{"compound": "MgLaAuGa", "space_group": "F-43m", "method": "PET-OMat-S (machine-learned potential)", "aggregate compressional wave velocity VP [km s⁻¹]": 3.123, "transverse wave speed cT in a polycrystalline solid [km s⁻¹]": 1.202, "ΘD (elastic) [K]": 142.6}
{"compound": "silver metaborate (AgBO2)", "space_group": "Cc", "method": "mBJ", "computed energy band gap [eV]": 2.60}
{"compound": "MoBr3", "space_group": "R-3c", "method": "HSE06", "remark": "not the ground state", "minimum optical phonon frequency ω_min at the Γ point (imaginary modes negative) [cm⁻¹]": 65.00}
{"compound": "NbPt4V3", "space_group": "I4/mmm", "method": "SevenNet-0 (machine-learned potential)", "bulk modulus B0 [GPa]": 250}